DFT-r2SCAN gives Tm$_{2}$Na$_{2}$B$_{2}$TeO$_{10}$ (space group P2$_{1}$/c, No. 14) a stiffness matrix element C$_{11}$ of 187 GPa, a stiffness matrix element C$_{12}$ of 88.8 GPa, a stiffness matrix element C$_{13}$ of 65.8 GPa, a stiffness matrix element C$_{22}$ of 200 GPa, a stiffness matrix element C$_{23}$ of 68.8 GPa and a stiffness matrix element C$_{33}$ of 214 GPa.
DFT-r2SCAN gives Ag$_{2}$YIO$_{6}$ (space group R-3, No. 148) a valence-band hole effective mass within the ab plane of 3.0 m_e and a hole effective mass along c of 4.9 m_e.
DFT-r2SCAN gives Pt$_{14}$TiMg (space group P4/mmm, No. 123) a cell volume per atom of 15 Å3/atom.
DFT-r2SCAN predicts that Al$_{2}$Pt$_{2}$CoCrTi$_{2}$ (space group P-4m2, No. 115) has a cell volume per atom of 14 Å3/atom.
DFT-r2SCAN gives GaMoB (space group Cmcm, No. 63) a n(Mo 4d) per atom summed over filled states of 5.3, a mean energy of the filled molybdenum 4d states measured from the Fermi level of -3.31 eV, a n(Ga 4s) per atom summed over filled states of 0.9, a mean energy of the filled gallium 4s states measured from the Fermi level of -7.37 eV, a n(Ga 4p) per atom summed over filled states of 2.0 and a mean energy of the filled gallium 4p states measured from the Fermi level of -4.71 eV.
r2SCAN shifted to the HSE06 gap predicts that Cs3PbPu2O9 (space group Cm) has a refractive index in the long-wavelength limit of 2.20, a clamped-ion dielectric permittivity ε(∞) of 4.85, a n(589 nm) of 2.40, a birefringence in the long-wavelength limit of 0.068, a Δn at 589 nm of 0.120 and an absorption threshold for vertical transitions at α = 1 μm⁻¹ of 2.24 eV.
r2SCAN+rVV10 gives C$_{22}$H$_{30}$N$_{4}$O$_{6}$ (space group P-1, No. 2) a n(N 2p) per atom summed over filled states of 3.1 and an occupied N 2p band center relative to the valence band maximum of -5.19 eV.
DFT-r2SCAN predicts that NbNiB (space group Cmcm) has an unscreened Drude plasma frequency ħω_p of 3.41 eV, a lowest of the three principal unscreened plasma energies of 2.34 eV, a lowest plasmon energy of 20.45 eV, a solar-weighted absorptance of an optically thick sample of 42 %, a VLT (10 nm film) of 18 % and a width of the photon-energy range with hyperbolic dispersion of 0.00 eV.
DFT-r2SCAN predicts that CaPtZnGe2 (space group I-4m2) has a cell volume per atom of 19 Å3/atom.
DFT-r2SCAN gives Sn$_{4}$Ag$_{2}$Y$_{3}$ (space group C2/m, No. 12) a stiffness matrix element C$_{44}$ of 29.8 GPa, a stiffness matrix element C$_{55}$ of 24.8 GPa, a stiffness matrix element C$_{66}$ of 55.1 GPa, a stiffness matrix element C$_{15}$ of -3.2 GPa, a stiffness matrix element C$_{25}$ of 9.2 GPa and a stiffness matrix element C$_{35}$ of -15.7 GPa.
r2SCAN+U gives ZnFeO$_{2}$F$_{5}$ (space group Imma, No. 74) a closest O–O contact distance of 1.20 angstrom, a nearest-neighbour bond length d(Fe–F) of 1.93 angstrom and a nearest-neighbour bond length d(Zn–F) of 1.94 angstrom.
DFT-r2SCAN gives RuFeMgP$_{2}$ (space group I-4m2, No. 119) a d ln μ/d ln V of the magnetic moment μ of 7.45 and a hydrostatic bulk modulus of 143 GPa.
r2SCAN+rVV10 predicts that C$_{12}$H$_{8}$BrFO (space group Cc, No. 9) has a mean Bader atomic volume of carbon of 10.6 Å³, a mean Bader atomic volume of hydrogen of 6.5 Å³, a mean Bader atomic volume of oxygen of 14.1 Å³, a mean Bader atomic volume of bromine of 34.3 Å³ and a mean Bader atomic volume of fluorine of 16.2 Å³.
DFT-r2SCAN gives Pu$_{2}$CeK$_{3}$O$_{9}$ (space group Cm, No. 8) a total spin moment M$_{spin}$ with spin–orbit coupling (SOC) of 4.73 μB per formula unit.
r2SCAN+rVV10 gives NH3 (space group P213) a cell volume per atom of 7 Å3/atom.
DFT-r2SCAN gives CoSbTe (space group P2/m, No. 10) a total spin moment M$_{spin}$ with spin–orbit coupling (SOC) of 0.18 μB per formula unit.